GaNi3Co4 (I4/mmm, #139) | MS-PBEl | magnetization M 1.1 μB/atom
B19 PtV, [100] axis strained uniaxially by +3.6% | DFT-LDA (remark: doubtful: the average over energy may be far from the value at the Fermi level itself, and can even change the other way) | average DOS within approximately ±0.2 eV of the Fermi level 1.028 states/eV per atom
OsNaCsO4 (I-4, #82), +2% [001] uniaxial strain, lateral dimensions fixed | r2SCAN meta-GGA | conduction-band effective mass 4.94 mₑ
Li2HgSiS2Se2 (Aem2) | r2SCAN meta-GGA | cell volume per atom 23 Å3/atom
AgCr3Se8 (C2/m, #12), spins antiparallel between neighbouring (010) planes | r2SCAN meta-GGA | magnetization M 0.0 μB/atom
Ag3AuY2 (P4mm, #99) | DFT (PBEsol) | average DOS within approximately ±0.2 eV of the Fermi level 0.389 states/eV per atom
ZrHf2GeO8 (Cmmm, #65) | r2SCAN meta-GGA | cell volume per atom 12 Å3/atom
Fe6NiCo (Cmmm, #65) | HSE06 hybrid DFT | magnetization M 2.4 μB/atom
Be3PbS3Se (Pmm2, #25) | PET-OMat-S (machine-learned potential) | cell volume per atom 19 Å3/atom
NaCsGeF6 (P312, #149) | PET-MAD-S 1.6 (machine-learned potential) | frequency of the lowest Γ-point optical mode (negative values denote imaginary frequencies) 48.45 cm-1
Co4As4Te3Se (R3, #146) | DFT (PBEsol) | formation energy per atom -0.3 eV per atom
KrF2 (Fm-3m), at 4 GPa | HSE06+D3(BJ) (remark: doubtful: a missing or small moment may come from starting with too little spin, or none) | average DOS within approximately ±0.2 eV of the Fermi level 1.995 states/eV per atom | average vF 1.658 10⁵ m/s | enthalpy relative to the I4/mmm phase 1240 meV/atom
PbBa3O4 (Amm2, #38) | HSE06 hybrid DFT | formation energy per atom -2.3 eV per atom
Al5Ag3 (Cm, #8), biaxially strained by -2% in the (001) plane | HSE06 hybrid DFT | average DOS within approximately ±0.2 eV of the Fermi level 0.201 states/eV per atom | strain-induced change in total energy 6.049 meV/atom | average in-plane stress (tensile positive) -3.286 GPa
Mo4W4Nb3Ta3 (Cmmm, #65) | r2SCAN meta-GGA | average DOS within approximately ±0.4 eV of the Fermi level 0.610 states/eV per atom
Ti4PtS10 (C2/m), +2% biaxial strain in the (001) plane | r²SCAN+rVV10 | strain-induced change in total energy 6.999 meV/atom | average in-plane stress (tensile positive) 3.038 GPa
ZnPt3Sr2Ge4 (P-4m2, #115) | HSE06 hybrid DFT | average DOS within approximately ±0.2 eV of the Fermi level 0.320 states/eV per atom
ZnRh2Nb (Fm-3m, #225) | vdW-DF2 | cell volume per atom 16 Å3/atom
Zn3MgS4 (P-43m, #215) | r2SCAN meta-GGA | elastic tensor component C44 42.92 GPa | Poisson's ratio (Hill) 0.317 | longitudinal wave speed cL in a polycrystal 5.655 km/s | polycrystalline transverse sound velocity 2.927 km/s | θD^el 357.5 K
Sr3SiO (Imma, #74), biaxially strained by -0.5% in the (100) plane | DFT (PBEsol) | strain-induced change in total energy 0.493 meV/atom | average in-plane stress (tensile positive) -0.602 GPa
Ni2Cu4Pd (P-1, #2) | LDA (VWN) | average DOS within approximately ±0.2 eV of the Fermi level 0.746 states/eV per atom
AuPbBi (Fddd) | MACE-MPA-0 (machine-learned potential) (remark: without LO-TO splitting) | highest optical phonon frequency at Γ 102 cm-1
AcLi3As2 (P-3m1, #164) | DFT (PBEsol) | formation energy per atom -1.0 eV per atom
W3Si2 (P4/mbm, #127), cell parameters taken from Nb3Si2 | r²SCAN+D3(BJ) | calculated band gap 0.0 eV